Computed values

amorphous 1:4:1 indium-gallium-zinc oxide, 12 Zn atoms, defect-free, quenched sample 7 by r2SCAN meta-GGA (remark: not checked against measurements; a learned potential made the glass) → mean initial-state 1s binding energy of the 7 Zn atoms bound to 4 O minus that of all Zn atoms 0.16 eV, mean initial-state 1s binding energy of the 5 Zn atoms bound to 5 O minus that of all Zn atoms -0.22 eV